First-principles data

Sn on Cd's site in zinc-blende CdTe (F-43m) (charge 0, atom: Te with 3 Cd at 2.83 Å and 1 Sn at 3.06 Å, 3.1 Å from the defect) was studied in r²SCAN, where its net Bader charge on Te in the ground state equals -0.62 e and its defect-induced change in the Bader charge on tellurium equals -0.02 e.